Task: estimate the r2SCAN result for an O atom (neighbours Zn at 1.97 Å (which has 4 O), Zn at 1.99 Å (4 O), In at 2.16 Å (4 O), Zn at 2.24 Å (4 O); 4.4 Å from the defect) at an O vacancy holding one H (charge 0; as H on metal; the missing O was bonded to 1 In and 2 Ga; nearest metals Ga at 1.7 Å, Ga at 1.7 Å, Zn at 2.9 Å, In at 3.4 Å and Zn at 3.5 Å) in a-InGaZnO4 obtained at a quenching rate of 270 K ps⁻¹ (remark: a learned potential made the glass; this form is never the stable one in HSE06).
Answer: s-projected atomic spin population (PAW sphere) 0.008 electrons and p-orbital spin population in the atom's PAW sphere 0.096 electrons